Calculated properties

Crystal & Space group & System & Functional & Remark & γ_surf [J/m^2] \\
\hline
NbFeRuAl (112) & No. 129 & non-spin-polarized & r²SCAN & - & 2.87 \\
CaAuSn (110) & No. 216 & - & r²SCAN & - & 0.77 \\
WPtP (102) & No. 62 & - & GGA-PBEsol & - & 1.05 \\
Ti10CuGa2Sb5 (010) & No. 8 & - & r2SCAN+rVV10 & - & 1.43 \\
Mg5Hf9N14 & C2/m & (10-1) surface & r²SCAN & - & 1.47 \\
MnCo3 (10-10) & No. 194 & - & r²SCAN & - & 1.89 \\
KPb4LaSe6 & I41/amd & (103) surface & r2SCAN+rVV10 & - & 0.43 \\
Cu2In2Te3S (210) & No. 5 & - & r2SCAN+rVV10 & - & 0.53 \\
Sm3Si6N11 (001) & No. 100 & - & r²SCAN & may be polar & 2.25 \\
Mg4Pt7Ga6 (111) & No. 229 & - & r²SCAN & - & 1.27 \\
GeClF (110) & No. 198 & - & r²SCAN & - & 0.02 \\
NaSnN (0001) & No. 186 & - & r2SCAN+rVV10 & may be polar & 1.06 \\
Nb4BAs3 (10-17) & No. 194 & - & GGA-PBEsol & - & 2.23 \\
Na4Li3Se (100) & No. 129 & - & r²SCAN & perhaps lowered by a distortion & 0.26 \\
CuPS & Pnma & (011) surface & r²SCAN & - & 0.47 \\
Ca3La4Si4S5 (10-14) & No. 166 & - & r²SCAN & - & 0.90 \\